GaIn$_{3}$N$_{3}$Sb (#25) / mTASK / density of states within about 0.2 eV of the Fermi energy 0.115 states/eV per atom
AuPtMg$_{2}$Ba (#107) / r²SCAN / density of states within about 0.2 eV of the Fermi energy 0.404 states/eV per atom / isotropically averaged Drude plasma energy 4.747 eV / ħω_p,ab 4.412 eV / Drude plasma energy ħω_p along the c axis 5.356 eV / (ρλ)_avg over directions 16.43 10⁻¹⁶ Ω m² / basal-plane resistivity scaling figure of merit (ρ$_{0λ}$) 17.78 10⁻¹⁶ Ω m²
PtAlS$_{2}$ (#166) / r²SCAN / density of states within about 0.2 eV of the Fermi energy 0.431 states/eV per atom / average band velocity magnitude at E$_{F}$ 4.356 10⁵ m/s / isotropically averaged Drude plasma energy 3.757 eV / ħω_p,ab 4.250 eV / Drude plasma energy ħω_p along the c axis 2.494 eV / (ρλ)_avg over directions 18.28 10⁻¹⁶ Ω m²
Rh3Zn (P4/mmm) / r2SCAN+SOC / density of states within about 0.2 eV of the Fermi energy 1.067 states/eV per atom
SnHf$_{4}$PN$_{2}$ (#187) / r2SCAN+SOC / density of states within about 0.2 eV of the Fermi energy 0.270 states/eV per atom
PtAg$_{7}$ (#225) / HSE / density of states within about 0.2 eV of the Fermi energy 0.190 states/eV per atom
AgBaSiGe$_{2}$ (#107) / LAK / density of states within about 0.2 eV of the Fermi energy 0.212 states/eV per atom
Ca2PdCuN2 (Pmmm) / PBEsol+SOC / density of states within about 0.2 eV of the Fermi energy 0.387 states/eV per atom